Q: What does r2SCANh give for wadsleyite (Mg2SiO4) in Imma?
A: The calculated band gap is 6.49 eV.
As measured, Mg2SiO4 (forsterite, Pnma) has an optical gap of 7.5 eV (single crystal, onset of absorption, possibly excitonic, band gap may be higher, optical transmission).

Q: What does PBEsol+DMFT give for MnIrCoAl in #129 (+1.6% uniaxial strain parallel to [001])?
A: The largest long-lived d-shell local moment in the paramagnetic state is 3.486 μ_B and the largest unscreened (instantaneous) d-shell local moment is 3.665 μ_B.

Q: What does r2SCAN+D3(BJ) give for HfTe2 in #186?
A: The atomic volume is 31.2 Å³/atom.

Q: What does OFR2 give for infinite-layer SrCuO2 (P = 2 GPa)?
A: The DOS within ~0.2 eV of EF is 0.174 states/eV per atom and the average electron speed at the Fermi level is 6.879 10⁵ m/s.